Calculated properties

- amorphous SiOₓ with x = 1.5 (modelled as Si44O66), reaction Si-Si + H2 → Si-H + H-Si of one molecule with one Si-Si bond, mean over 2 typical bonds: r2SCAN on r2SCAN+rVV10 geometries (remark: barely checked against measurements; the glass is a bond-switching model; probably about 0.2 eV too low, to judge by coupled cluster on molecules) transition state energy ETS (referenced to the free gas and pristine glass) 2.32 eV, energy barrier relative to the most stable pre-reaction complex at the bond 2.13 eV
- BiSbTe3 (#10), zirconium atom occupying an antimony lattice site, alloy with ordered site occupancies: r2SCAN+rVV10 with HSE06 band edges + a hydrogenic model with r2SCAN's band mass (remark: an unsure finite-size correction; spin-orbit coupling matters here, and is left out; less sure for a partly filled d or f shell; this method missed its lab check) (+/0) CTL above the VBM 0.60 eV, (+/0) CTL below the CBM 0.00 eV
- an O vacancy near the interface of Al-doped HfO2/SiO2 on Si(001), 2.3 Å into the amorphous SiO2 from interface 2, the first interface of SiO2 with HfO2, total charge 0, reaction: Si-Si + H2 → Si-H + H-Si: r2SCAN + transition-state theory with a kT/h prefactor (remark: one path at one site in one model; not checked against measurements) log10 of the zero-point-energy-corrected forward reaction frequency in Hz (s⁻¹) at 125 °C -10.3, log10 of the zero-point-energy-corrected forward reaction frequency in Hz (s⁻¹) at 400 °C -0.6, log10(k_reverse [s⁻¹]) at 125 °C, incl. ZPE -20.3, log10(k_reverse [s⁻¹]) at 400 °C, incl. ZPE -6.5
- hexafluorobutadiene adsorbed on bare Ta(110), coverage 0.81 per nm², intact: rev-vdW-DF2 (remark: the same calculation in r2SCAN+rVV10 missed its lab check; at best metastable, as a reacted form is lower in r2SCAN+rVV10) adsorbate binding energy Eb (more negative = stronger binding) -0.38 eV
- H3PO4-mediated water attack that cleaves the Si–O bond of Si(CH3)F2-OSiH3 (a molecular model of a low-κ organosilicate) in aqueous solution, associative attack at 1 molar etchant, with 3 more water molecules included explicitly: ωB97M-V/C-PCM//B3LYP-D4 (remark: this method missed its lab check) Gibbs energy change ΔG for forming the prereaction complex from the separated reactants at 25 °C 34.9 kJ/mol, relative Gibbs energy of TS1 (Si-O formation, 25 °C, separated reactants taken as zero) 57.9 kJ/mol, free-energy difference at 25 °C (first intermediate, an adduct, minus separated reactants) 54.7 kJ/mol, Gibbs free energy change from the separated reactants to the second intermediate, an adduct, at 25 °C 62.2 kJ/mol, Gibbs free energy change from the isolated reactants to the third transition state (coupled Si-O cleavage and H transfer) at 25 °C 62.9 kJ/mol, ΔG(separated reactants → product complex) at 25 °C 42.4 kJ/mol
- bare amorphous Al2O3, C atom (bonded to 3 H and Si; one of 3 alike) of intact adsorbed SiMe3Cl, coverage 0.90 per nm²: r2SCAN ΔSCF on r2SCAN+rVV10 geometries (remark: not checked against measurements; one small patch, and a learned potential made the glass; at best metastable, as a reacted form is lower) shift of the carbon 1s binding energy from that of carbon bonded to 3 H and one Si in trimethylsilyl chloride vapour 0.19 eV, ground-state (initial-state) contribution to the C 1s binding-energy shift relative to C bonded to 3 H and Si in gaseous SiMe3Cl 0.97 eV, final-state effect in the C 1s core-level binding energy shift with respect to C coordinated to 3 H and Si in gas-phase TMCS -0.78 eV
- diamond cubic Si (#227), vacancy–lithium complex (V_Si–Li_i), charge +1, spin 1, about C3v symmetry, nucleus: Si with 3 Si at 2.32 to 2.35 Å and 1 Li at 2.48 Å, with the most spin, mean of 3 alike: r2SCAN on HSE06 geometries Voronoi spin population of the atom 0.342 electrons
- a-InZnO (In:Zn = 1:3), O atom (neighbours Zn at 1.86 Å (which has 3 O), Zn at 1.95 Å (4 O), Zn at 2.02 Å (4 O), Zn at 2.12 Å (5 O); 2.69 Å from the defect) at an O vacancy (charge +2; the missing O was bonded to 1 In and 3 Zn; nearest metals Zn at 2.2 Å, Zn at 2.4 Å, Zn at 2.4 Å, In at 2.6 Å and Zn at 3.1 Å), spectrum broadened by 1 eV, photon energies calibrated using the experimental ZnO peak: LAK with a full core hole on r2SCAN geometries (remark: such values missed their lab check; a learned potential made the glass) O K-edge absorption onset at a cross section of 0.25 Mb 531.21 eV, O K-edge XAS centroid (528–548 eV) 539.08 eV, O K-edge XAS peak position (1st of 5 peaks) 534.2 eV, photon energy of O K-edge absorption peak 2 of 5 537.8 eV, position of the 3rd of 5 oxygen K-edge X-ray absorption peaks 540.7 eV, X-ray absorption peak energy Ep (O K edge, 4th of 5 peaks) 543.3 eV
- AlH(CH3)2(ads) on (Al,Ir)-terminated IrAl(110) with CH3(ads) already present at 7.8 nm⁻², periodic surface cell of 1.02 square nanometres: rev-vdW-DF2 (remark: an adsorbed state may be short-lived) r(Al–C) within the adsorbate 1.97 Å, r(Al–H) within the adsorbate 1.61 Å
- SiHCl2 adsorbed on Si-terminated tetragonal MoSi2(112) precovered with 1.8 C6H6 per nm², 1.65 nm² cell: rev-vdW-DF2 (remark: this method missed its lab check on clean surfaces) formation energy referenced to gas-phase HCl, SiH4 and H2 -2.60 eV
- monoclinic HfO2(001) on amorphous SiO2, Hf atom (bonded to 5 O at 1.97 to 2.29 Å; 1.9 Å from the defect's centre; 1.1 Å into the monoclinic HfO2 from the interface) at an O vacancy (charge +1; spin moment 1 μB; 0.7 Å into the monoclinic HfO2 from the interface) in a stack: HSE06 ΔSCF (remark: atoms' shifts narrowly missed their lab check; one small model of the interface; the mean of any spin-split line; the frozen core made Hf's shifts 21% too large in test molecules) Hf 4f CLS vs. the average BE in the defect-free m-HfO2 interior 0.15 eV
- amorphous indium gallium zinc oxide with an atomic ratio of In:Ga:Zn = 2:1:2, O atom (neighbours Zn at 1.95 Å (which has 4 O), Ga at 2.07 Å (5 O), In at 2.21 Å (6 O), In at 2.29 Å (6 O); 3.53 Å from the defect) at an O vacancy holding one H (charge +1; as H on metal; the missing O was bonded to 2 Ga and 1 Zn; nearest metals Ga at 1.7 Å, Zn at 2.1 Å, Ga at 2.8 Å, Zn at 2.9 Å and In at 3.4 Å): LAK ΔSCF on r2SCAN geometries (remark: not checked against measurements; a learned potential made the glass; includes a lasting rearrangement of the glass; without the cell's charged background, about 0.2 eV higher per unit of positive charge) O 1s core-level shift (CLS) from the mean O binding energy in the pristine film 0.15 eV
- OH on Si-precovered (17.7 nm⁻²), Si-terminated Mo3Si(110), periodic surface cell of 1.35 square nanometres: rev-vdW-DF2 (remark: this method missed its lab check on clean surfaces; the search may have missed a lower arrangement of the layer) ΔE_form (ref. H2O(g) and H2(g)) -1.11 eV, change in adsorbate binding energy from the clean surface (positive = weakened, negative = strengthened) -0.32 eV
- β-Si3N4(0001) with 6.0 NH2 and 6.0 NH per nm², etch step (*N)2(*NH)SiCl + HF(g) → (*N)2SiClF···*NH2 (HF adding across the Si-N back bond (to *NH)), 1.50 nm² cell: RPBE//r2SCAN+rVV10 (remark: not checked against measurements) pre-reaction adsorption energy (negative = favorable) -0.47 eV
- a-InGaO (In:Ga = 3:1), In atom (bonded to 5 O; 2.75 Å from the defect) at interstitial H (charge +1; as a hydroxyl; nearest metals Ga at 2.4 Å, In at 2.6 Å, In at 2.7 Å, In at 2.8 Å and In at 3.1 Å): LAK on r2SCAN geometries (remark: such values missed their lab check, which had only other elements; a learned potential made the glass) quadrupole coupling constant C_Q of ¹¹⁵In 235 MHz
- Sn diffusion in bulk Cu: PBEsol (remark: the same calculation in r2SCAN missed its lab check) energy of substitutional Sn relative to the lowest-energy Sn configuration there 0.00 eV, relative energy of the substitutional Sn–vacancy pair on Cu sites, referenced to the most stable Sn state there 0.91 eV
- amorphous indium gallium zinc oxide with an atomic ratio of In:Ga:Zn = 5:1:6, O atom (bonded to 3 In; to 4 In without the defect; 2.95 Å from the defect) at interstitial H (charge -1; as H on metal; nearest metals In at 1.8 Å, In at 1.9 Å, In at 2.8 Å, Ga at 3.1 Å and In at 3.5 Å): r²SCAN (remark: not checked against measurements; a learned potential made the glass; usually not the lowest form at this charge; includes a lasting rearrangement of the glass; without the cell's charged background, about 0.2 eV higher per unit of positive charge; with the core hole its sign may differ) O 1s binding energy shift without final-state effects, relative to the O average in the defect-free film -0.55 eV, defect-induced initial-state shift in the O 1s binding energy of the same atom -0.42 eV
- bare AlN(10-10), ordered monolayer of the thiol C12H10S (R-SH → RS* + H*, R = biphenyl-4-yl, H* on a surface anion), 3.24 molecules per nm², 1 per cell: rev-vdW-DF2 (remark: not checked against measurements) per-molecule reaction energy ΔEr (from the uncoated surface and gaseous reactant, ΔEr < 0 favorable) -3.75 eV, area-normalised energy of reaction between the uncoated substrate and the vapour (negative when exothermic) -12.1 eV/nm²
- wurtzite ZnO, potassium atom occupying a zinc lattice site, charge 0, spin 1/2, about Cs symmetry, nucleus: O with 4 Zn at 1.93 to 1.99 Å, 2.85 Å from the atom with the most spin, mean of 2 alike: r2SCAN on HSE06 geometries (remark: in a test radical the isotropic part was over 25% off the all-electron value) ¹⁷O A_iso -4.64 MHz, anisotropic part b of the ¹⁷O hyperfine interaction (A∥ = a_iso + 2b) -8.16 MHz
- A-La2O3, carbon atom occupying an oxygen lattice site, N↑ − N↓ equivalent to 0 μB at q = +4 and 1 μB at q = +3, higher-lying local minimum at q = +3: DD-r2SCAN (remark: it has rearranged away from the named sites; one charge is never the lowest (negative U)) (4+/3+) CTL above the VBM 3.70 eV, (4+/3+) CTL below the CBM 2.33 eV
- Zn diffusion along the coincidence interface of Cu(111) with N-terminated WC-type TaN(0001), matched at 4:3 surface cells, rotated by 30°, TaN strained by -0.6% and -0.6%: r²SCAN (remark: this method missed its lab check; an idealized interface) activation energy for migration of the Zn–vacancy pair on Cu sites along [-101] 0.55 eV, activation energy for migration of the Zn–vacancy pair on Cu sites along [1-21] 0.55 eV
- a-GaZnO (Ga:Zn = 2:1), Ga atom (bonded to 4 O; 2.42 Å from the defect) at interstitial H (charge -1; as a hydroxyl; nearest metals Ga at 2.4 Å, Ga at 2.4 Å, Ga at 2.6 Å, Ga at 2.9 Å and Ga at 3.0 Å): r²SCAN (remark: not checked against measurements; a learned potential made the glass; metals trap two of the electrons; includes a lasting rearrangement of the glass; without the cell's charged background, about 0.2 eV higher per unit of positive charge; with the core hole its sign may differ) Ga 1s binding energy shift without final-state effects, relative to the Ga average in the defect-free film 0.04 eV, defect-induced initial-state shift in the Ga 1s binding energy of the same atom 0.15 eV
- amorphous SiO2 with 4.1 OH per nm², etch step (*O)2SiF2 + HF(g) + NH3(g) → (*O)SiF3 + *OH + NH3(g) (HF breaking the Si-O back bond, with NH3 as the proton's relay; once the site has reacted with 1 HF), at a site where one Si atom starts bonded to F at 1.57, F at 1.58, O at 1.59, O at 1.61 Å, 1.45 nm² cell: rev-vdW-DF2//r2SCAN+rVV10 (remark: not checked against measurements; a proton is already shared or passed in the adsorbed state; one patch of a glass that a learned potential made; one site of one small amorphous model; the surface is metastable, as it has a lower form) pre-reaction coadsorption energy of both molecules, negative when bound -1.80 eV
- Ir (#225), triangular Ir island of 6 atoms on the (111) surface, no reconstruction, monatomic height, on regular lattice sites, (6×6) surface cell, bounded by A-type steps with square microfacets: PBEsol WF 5.26 eV
- C (Fd-3m), N on C's site next to O on C's site, charge 0, spin 1/2, about Cs symmetry, nucleus: C with 3 C at 1.47 to 1.49 Å, with the most spin: HSE06 carbon-13 contact hyperfine coupling 176 MHz, axial component b of the carbon-13 hyperfine tensor (A∥ = a + 2b) 77.3 MHz, Voronoi spin population of the atom 0.653 electrons, s-projected spin magnetization within the atom's PAW sphere 0.038 electrons, net p-electron spin within the atom's projector augmented-wave sphere 0.423 electrons
- O vacancy near the Si(001)/SiO2 boundary (model no. 3), 5.7 Å into the amorphous SiO2 from interface 1, total charge 0, reaction: Si-Si + NH3 → Si-NH2 + H-Si: HSE06 + transition-state theory with a kT/h prefactor (remark: one path at one site in one model; an end point may not be fully relaxed; may include a change elsewhere in the stack; not checked against measurements) log10 of the zero-point-energy-corrected forward reaction frequency in Hz (s⁻¹) at 125 °C 1.0, log10 of the zero-point-energy-corrected forward reaction frequency in Hz (s⁻¹) at 400 °C 6.1, log10(k_reverse [s⁻¹]) at 125 °C, incl. ZPE -15.8, log10(k_reverse [s⁻¹]) at 400 °C, incl. ZPE -3.9
- surface reaction SiH3CH2CHCH2(a) → CH2CHCH2(a) + SiH3(a) on NiSi(010) terminated by both Ni and Si atoms (cell with b < a < c): RPBE//rev-vdW-DF2 (remark: not checked against measurements; a pose with a barely broken bond is lower) reaction energy with each species adsorbed separately 0.34 eV
- electron-impact appearance of Br⁺ from gaseous BBr3(py), with neutral BBr2(py) and 2 e⁻ as co-products, py: pyridine: CCSD(T)//ωB97X-D3(BJ) (remark: not checked against measurements) thermochemical onset at 0 K 14.69 eV
- amorphous In-Ga-Zn oxide (In:Ga:Zn = 1:3:6), O atom (bonded to 2 Ga and 1 Zn; to 1 Ga and 2 Zn without the defect; 2.42 Å from the defect) at interstitial H (charge -1; as H on metal; nearest metals Zn at 1.6 Å, Zn at 1.7 Å, Zn at 2.9 Å, Zn at 3.1 Å and Zn at 3.2 Å): r²SCAN (remark: not checked against measurements; a learned potential made the glass; usually not the lowest form at this charge; includes a lasting rearrangement of the glass; without the cell's charged background, about 0.2 eV higher per unit of positive charge; with the core hole its sign may differ) O 1s binding energy shift without final-state effects, relative to the O average in the defect-free film -0.17 eV, defect-induced initial-state shift in the O 1s binding energy of the same atom -0.36 eV
- free-standing (011) slab of polar orthorhombic (Pca21) Hf0.5Zr0.5O2 with 8 cation layers, polar c axis, alternating Hf and Zr planes, under -3% biaxial strain, clean surfaces: LDA on r2SCAN+rVV10 geometries (remark: not checked against measurements; it may have no barrier to the lower form; only metastable) vacuum level difference between the polar faces (positive minus negative) -1.22 eV
- a-GaZnO (Ga:Zn = 1:5), O atom (bonded to 4 Zn; 4.00 Å from the defect) at an O vacancy holding one H (charge +1; as H on metal; the missing O was bonded to 5 Zn; nearest metals Zn at 1.9 Å, Zn at 2.3 Å, Zn at 2.3 Å, Zn at 2.4 Å and Zn at 2.7 Å): LAK on r2SCAN geometries (remark: such values missed their lab check; a learned potential made the glass) C_Q(¹⁷O) 1.76 MHz
- clean Al(111), ordered monolayer of the thiol C11H24OS (R-SH → RS* + ½ H2, R = 11-hydroxyundecyl), molecular coverage 4.84 nm⁻², 1 per periodic cell: optB88-vdW on rev-vdW-DF2 geometries (remark: not checked against measurements; noisy by about 0.05 eV) work function of the surface without the monolayer 4.26 eV